With r2SCAN+rVV10, we obtain for HgPbS2 [P-4m2, tetragonal] a volume of 30 Å³/atom.
Calculations on HfSi5N8 [F-43m, cubic] with SevenNet-0+D3(BJ) (machine-learned potential) yield a shear modulus (Hill average) of 105.0 GPa, a Young's modulus (Hill average) of 283.7 GPa, an elastic constant C11 of 405.4 GPa, an elastic constant C12 of 274.8 GPa, an elastic constant C44 of 144.3 GPa and a Poisson's ratio (Hill average) of 0.351.
With SevenNet-0 (machine-learned potential), we obtain for layered perovskite Rb2MnF4 an elastic constant C44 of 14.63 GPa, a Poisson's ratio (Hill average) of 0.278, a longitudinal speed of sound in a polycrystal of 3.882 km/s, a transverse speed of sound in a polycrystal of 2.152 km/s and an elastic Debye temperature of 268.6 K.
Calculations on CBr3F3Ge [C2/m] with HSE06+D3 yield a lattice constant a of 12.59 Å, a lattice constant b of 9.746 Å, a lattice constant c of 6.845 Å, a density of 3.018 g/cm³, a mean distance to the nearest neighbour of 1.774 Å and a β of the conventional cell of 91.42 °.